We ran BEEF-vdW on the CaY8(110) surface in I4/mmm, #139 (15.0 Å thick film) and found that its vacuum work function is 2.9 eV. We ran r2SCAN+SOC on V substituting for Ir in CaIrO3 in P6322 (1 in 6) and found that its substitution energy is -5.9 eV.